Hg<sub>3</sub>Zn<sub>5</sub>S<sub>8</sub> in P3m1, #156
functional: Stillinger-Weber (force field)
elastic constant C44: 22.39 GPa

Rh<sub>2</sub>Ni in P-3m1, #164
functional: MACE-MPA-0 (machine-learned potential)
elastic constant C44: 109.1 GPa
Poisson's ratio (Hill average): 0.291
longitudinal speed of sound in a polycrystal: 6.097 km/s
transverse speed of sound in a polycrystal: 3.308 km/s
elastic Debye temperature: 463.9 K

Sc<sub>3</sub>GaN<sub>4</sub> in P4/mmm, #123
functional: PBEsol
elastic constant C44: 157.8 GPa
Poisson's ratio (Hill average): 0.212
longitudinal speed of sound in a polycrystal: 9.080 km/s
transverse speed of sound in a polycrystal: 5.489 km/s
elastic Debye temperature: 816.4 K

TiWPtAl in P4mm, #99
functional: SevenNet-l3i5 (machine-learned potential)
elastic constant C44: 91.28 GPa
Poisson's ratio (Hill average): 0.359
longitudinal speed of sound in a polycrystal: 4.793 km/s
transverse speed of sound in a polycrystal: 2.245 km/s
elastic Debye temperature: 302.2 K

Mn<sub>3</sub>Fe<sub>8</sub>Co in R32, #155
functional: PET-OMat-S (machine-learned potential)
elastic constant C44: 110.8 GPa
Poisson's ratio (Hill average): 0.212
longitudinal speed of sound in a polycrystal: 6.151 km/s
transverse speed of sound in a polycrystal: 3.717 km/s
elastic Debye temperature: 562.8 K

CoCu<sub>2</sub> in P-3m1, #164
functional: EAM (force field)
elastic constant C44: 46.16 GPa
Poisson's ratio (Hill average): 0.316
longitudinal speed of sound in a polycrystal: 4.838 km/s
transverse speed of sound in a polycrystal: 2.509 km/s
elastic Debye temperature: 369.4 K

InGa<sub>4</sub>AlN<sub>6</sub> in P3m1, #156
functional: GFN1-xTB (tight binding)
elastic constant C44: 36.94 GPa

CsRbSn<sub>2</sub>Cl<sub>6</sub> in P4/mmm, #123
functional: PET-OMAD-S+D3(BJ) (machine-learned potential)
elastic constant C44: 4.55 GPa

MgGeN<sub>2</sub> in P3m1, #156
functional: PBE
elastic constant C44: 55.38 GPa

InGa<sub>3</sub>Sb<sub>3</sub>As in P3m1, #156
functional: PBEsol
elastic constant C44: 22.35 GPa
Poisson's ratio (Hill average): 0.275
Vickers hardness (empirical estimate): 4.039 GPa
longitudinal speed of sound in a polycrystal: 3.940 km/s
transverse speed of sound in a polycrystal: 2.195 km/s
elastic Debye temperature: 238.0 K

HfPbSi<sub>2</sub>O<sub>8</sub> in I-4m2, #119
functional: MACE-MPA-0 (machine-learned potential)
elastic constant C44: 71.35 GPa

InCu<sub>3</sub>O<sub>2</sub> in R-3m, #166
functional: SevenNet-0 (machine-learned potential)
remark: doubtful: it relaxed to a cell whose proportions differ from the given one's by over 8%
elastic constant C44: 7.54 GPa